First-principles data

Q: What does r2SCAN give for BiRuS (P2<sub>1</sub>/c)?
A: The 44 component of the elastic stiffness tensor in Voigt notation is 73.1 GPa, the 55 component of the elastic stiffness tensor in Voigt notation is 72.9 GPa, the 66 component of the elastic stiffness tensor in Voigt notation is 90.6 GPa, the 15 component of the elastic stiffness tensor in Voigt notation is 9.6 GPa, the 25 component of the elastic stiffness tensor in Voigt notation is -18.2 GPa and the 35 component of the elastic stiffness tensor in Voigt notation is -6.1 GPa.

Q: What does r2SCAN+rVV10 shifted to the HSE06 gap give for CsPSeS<sub>2</sub> (Immm)?
A: The calculated onset energy in excess of the band gap E<sub>g</sub> is 0.14 eV, the E<sub>onset</sub> (direct absorption, α = 10/μm) is 3.04 eV, the absorption coefficient at 589 nm from direct transitions is 0.00 per μm and the ideal solar cell efficiency for a 0.5 μm thick absorber with direct absorption only is 10.0 %.

Task: estimate the r2SCAN result for InRh3Te5 (P2/m).
Answer: density of states at the Fermi level with spin-orbit coupling 0.40 per eV per atom

Task: estimate the r2SCAN result for Cs<sub>2</sub>LiBiF<sub>6</sub> (Fm-3m).
Answer: ΔE<sub>hull</sub> 32 meV atom⁻¹, crystal binding energy relative to isolated atoms 3.91 eV atom⁻¹, crystallographic density D<sub>x</sub> 5.61 g/cm³ and formation energy with SOC -2.798 eV atom⁻¹

Task: estimate the r2SCAN result for NbCo<sub>3</sub>Ga<sub>2</sub> (P4/mmm).
Answer: Nb 4d PDOS per atom integrated over occupied states 4.3, Nb 4d-band center vs. E<sub>F</sub> (occupied states) -2.53 eV, Co 3d PDOS per atom integrated over occupied states 7.9, Co 3d-band center vs. E<sub>F</sub> (occupied states) -2.20 eV, Ga 4s PDOS per atom integrated over occupied states 1.1 and Ga 4s-band center vs. E<sub>F</sub> (occupied states) -7.68 eV

Q: What does r2SCAN+U give for Ba4FeRh2O9 (P321)?
A: The bulk modulus is 112 GPa.

Task: estimate the r2SCAN result for Ba2TaO4 (I4/mmm).
Answer: principal EFG component V<sub>zz</sub> at the Ba site -3.74 ×10²¹ V/m², η<sub>Q</sub>(Ba) 0.00, Ba quadrupolar coupling magnitude 21.3 MHz, highest Ba NQR frequency 10.7 MHz, principal EFG component V<sub>zz</sub> at the Ta site -8.26 ×10²¹ V/m² and η<sub>Q</sub>(Ta) 0.00

Task: estimate the r2SCAN result for WIr<sub>2</sub> (Cmcm).
Answer: ε<sub>2</sub>^inter(0.5 eV) 97, ε<sub>2</sub>^inter(0.75 eV) 69, ε<sub>2</sub>^inter(1 eV) 53, ε<sub>2</sub>^inter(1.25 eV) 48, ε<sub>2</sub>^inter(1.5 eV) 43 and ε<sub>2</sub>^inter(2 eV) 32